Computed values

Within DFT-LDA, InGaN2 (space group P-6m2) (remark: doubtful: it includes the strain energy of another functional's geometry) is found to have a ΔH$_f$ of -0.16 eV per atom.

SnSSe (space group C2) was studied in r2SCAN meta-GGA, where its ΔH$_f$ equals -0.45 eV per atom.

TiSiC$_2$ (space group P3m1) (+1.5% biaxial strain in the (0001) plane) was studied in DFT (PBEsol) (remark: doubtful), where its average electronic part of the relative permittivity equals 13.61.

Within r2SCAN meta-GGA, Pt$_2$Cu$_3$Al$_3$ (space group P-6m2) (remark: doubtful: it includes the strain energy of another functional's geometry) is found to have a ΔH$_f$ of -0.50 eV per atom.

CrPbO$_4$ (space group Cmmm) (+1% biaxial strain in the (001) plane, other dimensions held) was studied in DFT-LDA, where its density of states N(E) averaged over approximately E$_F$ ± 0.2 eV equals 0.405 states/eV per atom, its spin polarisation near the Fermi level equals 91.52 % and its highest spin magnetic moment among all atomic sites equals 1.862 μ_B.

Cd6S5Se (space group C2/m) was studied in DFT (PBE), where its volumetric mass density equals 5.985 g/cm^3, its mean distance to the closest neighbouring atom equals 2.724 Å, its cell length a equals 12.36 Å, its b-axis length equals 5.534 Å, its lattice constant c equals 7.815 Å and its β (conventional cell) equals 108.4 degrees.

Ga$_5$AlN$_6$ (space group Cm) (-3.6% uniaxial strain along [010]) was studied in SevenNet-l3i5 (machine-learned potential), where its atomic volume equals 11.3 Å^3/atom.

A nanosheet of gallium(II) sulfide (-1.2% biaxial strain in its plane) was studied in HSE06@PBE, where its E$_{vac}$ − E$_{CBM}$ equals 3.35 eV.

Within DFT-LDA, ordered Ba$_{0.5}$Ca$_{0.5}$WO$_4$ (space group I-4) (at 10 GPa) (remark: doubtful) is found to have a directionally averaged hole effective mass (harmonic mean) of 1.748 m_e.

Ga2B2N3As (space group Pmm2) was studied in rev-vdW-DF2, where its ΔH$_f$ equals 0.01 eV per atom.

Hf2ZrTiN4 (space group P2/m) (+2% biaxial strain in the (001) plane) was studied in PET-OMat-S (machine-learned potential), where its atomic volume equals 11.6 Å^3/atom.

Within MACE-MPA-0 (machine-learned potential), CaTeO4 (space group P6222) is found to have a single-crystal elastic constant C44 of 7.31 GPa, a ν$_{VRH}$ of 0.352, a polycrystalline longitudinal sound velocity of 4.732 km s⁻¹, a transverse wave speed c$_T$ in a polycrystalline solid of 2.258 km s⁻¹ and a Debye temperature from elastic constants of 283.3 K.

Within DFT (PBE), Pb$_3$SiSe (space group P3m1) is found to have an atomic volume of 31.5 Å^3/atom.

Within MACE-MPA-0 (machine-learned potential), Bi$_2$FeAlO$_6$ (space group R3) (remark: not the ground state) is found to have an incompressibility of 105 GPa.

Within DFT (PBE), zinc silicon nitride (space group R3m) is found to have an atomic volume of 10.8 Å^3/atom.

Within DFT (PBEsol), Mg$_3$CTe (space group Pm-3m) (-1.2% biaxial strain in the (001) plane) (remark: doubtful) is found to have an average electronic part of the relative permittivity of 12.12.